First-principles data

formula & system & method & remark & IR intensity per cell with the field normal to the surface [km/mol] \\
\hline
α-cristobalite SiO2(101) surface with 4.9 single silanol groups per nm² & band of the antisymmetric deformation of CH3 bonded to Si (6 modes per cell) at the reacting site before the step O-SiMe3* + GaMe3 → O-GaMe2* + SiMe4 (earlier: SiMe3(NMe2) binds at O-H and loses NMe2 as HNMe2), simulation cell of 1.6 nm² & r2SCAN+rVV10 & not checked against measurements & 9.0 \\
hydroxylated h-La2O3(0001) (10.0 OH nm⁻²) & band of the bend of OH bonded to two La (the highest in wavenumber of 3 such; one mode per cell) at the reacting site before the step O-H* + HfCl4 → O-HfCl3* + HCl, simulation cell of 1.2 nm² & rev-vdW-DF2 & not checked against measurements; one of several forms of this termination & 1.4 \\